DFT results

formula & space group & theory & result \\
\hline
SnCd3S2F6 & C2/m, no. 12 & r²SCAN & nearest neighbours (Sn–F) 1.97 Å; nearest neighbours (Cd–S) 2.43 Å \\
Na3InP2O8 & C2/m, no. 12 & r²SCAN & elastic constant (C44) 32.1 GPa; elastic constant (C55) 48.5 GPa; elastic constant (C66) 38.7 GPa; elastic constant (C15) 5.4 GPa; elastic constant (C25) 9.8 GPa; elastic constant (C35) 6.2 GPa \\